{"formula": "Ge2BiSb3Te8", "sg": "Cm", "case": "-3% uniaxial deformation along [010]", "xc": "PBEsol", "E(ε) − E(0) [meV per atom]": 3.027, "uniaxial stress σ (positive in tension) [GPa]": -1.295}
{"formula": "Y2AlVO7", "sg": "Cm", "xc": "PBEsol", "remark": "doubtful", "hole effective mass (harmonic mean over directions) [m0]": 5.309}
{"formula": "BaAg2TiSe4", "sg": "I222", "case": "-3% biaxial strain in the (010) plane", "xc": "PBE", "average volume per atom [Å³ per atom]": 28}
{"formula": "Zr4WC5", "sg": "R-3m", "case": "biaxial ε∥ = -1%, (0001) plane", "xc": "PBEsol", "D(E) averaged from about 0.2 eV below to about 0.2 eV above EF [states/eV per atom]": 0.237, "E(ε) − E(0) [meV per atom]": 4.002, "average in-plane normal stress (+ tensile, − compressive) [GPa]": -5.354}